{"formula": "Pd8SbAs2", "sg": "C2/m", "xc": "r²SCAN", "plasma frequency [eV]": 3.93, "r.m.s. Fermi speed [×10⁵ m/s]": 5.44, "λ × ρ0 [×10⁻¹⁶ Ω m²]": 18.5, "smallest principal plasma frequency [eV]": 3.42, "ħω_p (max) [eV]": 4.39, "figure of merit ρλ along the optimal transport axis [×10⁻¹⁶ Ω m²]": 16.1}
{"formula": "ZnAl2Te3Se", "sg": "P1", "xc": "r²SCAN+rVV10", "shear modulus of elasticity [GPa]": 23.4, "Young's modulus [GPa]": 58.6, "ν": 0.25, "density ρ [g cm⁻³]": 4.79, "incompressibility K [GPa]": 38.8, "universal anisotropy index A^U": 0.93}
{"formula": "Y4Rh3Zn", "sg": "P4/mmm", "xc": "r²SCAN", "per-atom electron population of the occupied Y(4d) states": 2.1, "occupied Y 4d band center relative to the Fermi level [eV]": -2.30, "per-atom electron population of the occupied Rh(4d) states": 8.4, "occupied Rh 4d band center relative to the Fermi level [eV]": -2.40, "per-atom electron population of the occupied Zn(3d) states": 9.9, "occupied Zn 3d band center relative to the Fermi level [eV]": -7.51}
{"formula": "EuPt2InSi", "sg": "P4/nmm", "xc": "r²SCAN", "plasma frequency [eV]": 3.94, "r.m.s. Fermi speed [×10⁵ m/s]": 4.06, "λ × ρ0 [×10⁻¹⁶ Ω m²]": 13.7, "smallest principal plasma frequency [eV]": 3.17, "ħω_p (max) [eV]": 4.27, "figure of merit ρλ along the optimal transport axis [×10⁻¹⁶ Ω m²]": 11.7}
{"formula": "BaSr2Eu2Cl10", "sg": "I4/mmm", "xc": "r²SCAN+rVV10", "unsigned quadrupole coupling constant (QCC) of Sr [MHz]": 1.18, "highest ν_NQR(Sr) [MHz]": 0.197, "electric field gradient Vzz at Eu [×10²¹ V/m²]": 0.88, "europium electric field gradient (EFG) asymmetry parameter": 0.00, "unsigned quadrupole coupling constant (QCC) of Eu [MHz]": 19.3, "highest ν_NQR(Eu) [MHz]": 5.78}
{"formula": "CaSnS3", "sg": "R-3", "xc": "r²SCAN", "electric field gradient Vzz at Ca [×10²¹ V/m²]": 0.21, "calcium electric field gradient (EFG) asymmetry parameter": 0.00, "unsigned quadrupole coupling constant (QCC) of Ca [MHz]": 0.209, "highest ν_NQR(Ca) [MHz]": 0.045, "electric field gradient Vzz at Sn [×10²¹ V/m²]": 0.32, "tin electric field gradient (EFG) asymmetry parameter": 0.00}
{"formula": "CaSn2P2", "sg": "P63/mmc", "xc": "r²SCAN+rVV10", "ΔHf [eV/atom]": -0.55}
{"formula": "Rb3LiPu2O6", "sg": "C2/m", "xc": "r²SCAN+U", "absolute value of the spin moment μS at the Pu site (SOC included) [Bohr magnetons]": 3.42, "net spin magnetic moment including spin–orbit interaction [μB per formula unit]": 7.68}
{"formula": "SrCaZrTiO6", "sg": "F-43m", "xc": "r²SCAN", "electron effective mass m* [m0]": 0.73}
{"formula": "NbVCo2", "sg": "P4/mmm", "xc": "r²SCAN", "logarithmic volume derivative of the magnetic moment": 0.62, "incompressibility K [GPa]": 198}
{"formula": "YZrRh2", "sg": "P4/mmm", "xc": "r²SCAN", "volume per atom [A^3/atom]": 18.7}
{"formula": "TlAmBr3", "sg": "Cmcm", "xc": "r²SCAN+rVV10 shifted to the HSE06 gap", "long-wavelength limit of the optical refractive index n∞": 2.13, "electronic part of the relative permittivity (εel)": 4.52, "real refractive index (589 nm)": 2.35, "long-wavelength Δn": 0.127, "Δn at 589 nm": 0.297, "optical absorption edge at 1 μm⁻¹ (direct transitions only) [eV]": 1.72}